Computed values

Zn2NBr in Pnma
functional: r2SCAN+rVV10
shear modulus G: 25 GPa
elastic modulus (E): 66 GPa

Zn6Rh5Mn in Immm
functional: r2SCAN
shear modulus G: 75 GPa
elastic modulus (E): 198 GPa

ZnScCrS4 in Imma
functional: r2SCAN
shear modulus G: 40 GPa
elastic modulus (E): 103 GPa

GaHgSbTe in R3m
functional: r2SCAN
shear modulus G: 22 GPa
elastic modulus (E): 58 GPa

perovskite samarium chromite
functional: r2SCAN+U
shear modulus G: 102 GPa
elastic modulus (E): 261 GPa

tetragonal molybdenum dioxide
functional: r2SCAN+U+rVV10
shear modulus G: 99 GPa
elastic modulus (E): 261 GPa

MoZrGe in Pnma
functional: r2SCAN
shear modulus G: 97 GPa
elastic modulus (E): 246 GPa

V5Se4 in I4/m
functional: PBEsol
shear modulus G: 72 GPa
elastic modulus (E): 181 GPa

CuNi2Sb in Fm-3m
functional: r2SCAN
shear modulus G: 32 GPa
elastic modulus (E): 90 GPa

BiNiHf in F-43m
functional: r2SCAN+rVV10
shear modulus G: 42 GPa
elastic modulus (E): 113 GPa

SmCrGeO5 in Pbam
functional: r2SCAN+U
shear modulus G: 91 GPa
elastic modulus (E): 235 GPa

SrV8O18 in P2/c
functional: r2SCAN+U
shear modulus G: 37 GPa
elastic modulus (E): 91 GPa

Cu6GeWS8 in P63mc
functional: r2SCAN
shear modulus G: 29 GPa
elastic modulus (E): 75 GPa

ThGeTe in I4/mmm
functional: r2SCAN+rVV10
shear modulus G: 48 GPa
elastic modulus (E): 121 GPa

AlFe3Y2 in R-3m
functional: r2SCAN
shear modulus G: 56 GPa
elastic modulus (E): 137 GPa

V3IrO9 in C2/c
functional: r2SCAN
shear modulus G: 28 GPa
elastic modulus (E): 70 GPa

Ga2NiZr6 in P-62m
functional: r2SCAN+rVV10
shear modulus G: 57 GPa
elastic modulus (E): 146 GPa

Sc2Ir5BeB2 in P4/mbm
functional: r2SCAN
shear modulus G: 134 GPa
elastic modulus (E): 341 GPa

Cd2PbAs4 in Pnma
functional: r2SCAN
shear modulus G: 18 GPa
elastic modulus (E): 48 GPa

I-copper(I) tetrathiomolybdate
functional: r2SCAN+D4
shear modulus G: 21 GPa
elastic modulus (E): 51 GPa

In3AgP2Te2 in P-4m2
functional: r2SCAN+rVV10
shear modulus G: 20 GPa
elastic modulus (E): 54 GPa

Sm2Co2Cl in R-3m
functional: r2SCAN
shear modulus G: 25 GPa
elastic modulus (E): 65 GPa

Ir8Fe in I4/mmm
functional: r2SCAN
shear modulus G: 205 GPa
elastic modulus (E): 512 GPa

Sn3MgSr3 in Pmmn
functional: r2SCAN
shear modulus G: 24 GPa
elastic modulus (E): 59 GPa

Ga11CuSe30 in P1
functional: r2SCAN+rVV10
shear modulus G: 13 GPa
elastic modulus (E): 33 GPa

GaPt7 in Fm-3m
functional: r2SCAN
shear modulus G: 58 GPa
elastic modulus (E): 163 GPa

Pt3Pd2Nd in P6/mmm
functional: r2SCAN
shear modulus G: 71 GPa
elastic modulus (E): 189 GPa

V3CaO5 in Cmcm
functional: r2SCAN
shear modulus G: 87 GPa
elastic modulus (E): 225 GPa

InSb3O6 in R-3
functional: r2SCAN+rVV10
shear modulus G: 29 GPa
elastic modulus (E): 76 GPa

Ti6O2N3 in C2/m
functional: r2SCAN
shear modulus G: 124 GPa
elastic modulus (E): 316 GPa

VCu2CsSe4 in Ama2
functional: r2SCAN
shear modulus G: 10 GPa
elastic modulus (E): 25 GPa

Ca2ZnN2 in I4/mmm
functional: r2SCAN
shear modulus G: 49 GPa
elastic modulus (E): 124 GPa